Relaxed structures from a DFT study of the reaction Si3H8* → SiH3SiHSiH3* + H* on Si-terminated Mo3Si(110) precovered with 14.8 F per nm²

They can include metastable forms and reference structures, such as a clean host or a free molecule. Learned potentials proposed many of the starting structures, and made any amorphous part.

A slab (F20Mo48Si24), relaxed in rev-vdW-DF2 with the first 32 atoms held:
92
Lattice="11.9807 0 0 -3.9936 11.2955 0 0 0 25" pbc="T T F"
Si 5.99 0 6
Si 9.984 1.412 6
Si 1.997 2.824 6
Si 5.99 4.236 6
Si -1.997 5.648 6
Si 1.997 7.06 6
Si 5.99 8.472 6
Si -1.997 9.884 6
Mo 0.499 0.706 6.865
Mo 3.494 0.706 6.865
Mo -0.499 3.53 6.865
Mo 8.486 3.53 6.865
Mo 4.493 6.354 6.865
Mo 7.488 6.354 6.865
Mo 0.499 9.178 6.865
Mo 3.494 9.178 6.865
Mo 7.987 0.706 7.729
Mo 5.99 2.118 7.729
Mo 3.994 3.53 7.729
Mo 1.997 4.942 7.729
Mo 0 6.354 7.729
Mo -1.997 7.766 7.729
Mo 7.987 9.178 7.729
Mo 5.99 10.589 7.729
Mo 1.498 2.118 8.594
Mo 10.483 2.118 8.594
Mo 6.489 4.942 8.594
Mo 9.485 4.942 8.594
Mo 2.496 7.766 8.594
Mo 5.491 7.766 8.594
Mo -1.498 10.589 8.594
Mo 1.498 10.589 8.594
Si 0.007 0.006 9.449
Si 4 1.427 9.422
Si 7.963 2.827 9.43
Si 0.024 4.233 9.43
Si 3.987 5.632 9.422
Si 7.98 7.054 9.449
Si 0.015 8.453 9.409
Si 3.979 9.902 9.41
Mo -2.536 9.131 10.278
Mo 6.53 9.223 10.278
Mo 9.439 0.646 10.394
Mo 6.518 0.768 10.372
Mo 5.457 3.484 10.399
Mo 2.53 3.575 10.399
Mo 1.469 6.291 10.371
Mo -1.451 6.412 10.394
Mo 9.984 3.529 11.024
Mo -0.078 2.087 11.125
Mo 8.065 4.971 11.125
Mo 4.025 7.769 11.072
Mo -0.031 10.585 11.071
Mo 1.976 0.727 11.173
Mo 6.012 6.331 11.174
Mo 1.997 9.177 11.177
Mo 4.459 1.89 11.969
Mo 7.513 2.243 11.988
Mo 0.475 4.816 11.987
Mo 3.528 5.168 11.968
Mo 8.429 7.831 12.029
Mo -0.458 7.985 11.962
Mo 4.453 10.368 11.962
Mo 7.546 10.523 12.029
Si 6.006 8.428 12.828
Si -2.011 9.925 12.828
Si 2.025 7.661 13.223
Si 1.971 10.688 13.225
Si 10.548 1.754 13.295
Si 9.419 5.303 13.295
Si 1.918 1.973 13.367
Si 6.068 5.082 13.367
F 5.894 1.103 13.545
F 2.09 5.95 13.544
F 8.887 1.728 13.675
F 1.421 3.545 13.703
F 6.564 3.509 13.702
F -0.901 5.329 13.675
F 10.834 0.223 13.945
F 3.522 2.26 13.913
F 4.464 4.796 13.912
F 9.132 6.834 13.946
F 0.449 7.675 13.938
F 3.547 10.677 13.939
F 5.725 8.317 14.419
F -1.727 10.036 14.419
F 2.878 8.043 14.521
F 1.12 10.302 14.524
F 11 2.633 14.552
F 8.969 4.423 14.552
F 1.378 1.268 14.692
F 6.608 5.785 14.693
